DFT results

crystal & space group & method & computed min. direct gap [eV] & computed fundamental gap including spin–orbit effects [eV] \\
\hline
CaAu$_2$F$_{12}$ & P-4m2 & r²SCAN+rVV10 & 2.18 & 2.08 \\
PaHSe$_2$ & R3m & r²SCAN+rVV10 & 1.60 & 1.24 \\
Sr2CoWO6 & P-1 & r²SCAN+U & 2.74 & 2.51 \\
ordered Hg$_{0.5}$Cd$_{0.5}$Te & Cm & r²SCAN+rVV10 & 0.32 & 0.07 \\